{"formula": "indium gallium phosphide (In6GaP7)", "sg": "R3, No. 146", "xc": "r2SCAN", "transverse sound velocity vt of the polycrystalline aggregate [km s⁻¹]": 2.815, "Debye temperature ΘD from the average sound velocity [K]": 319.7}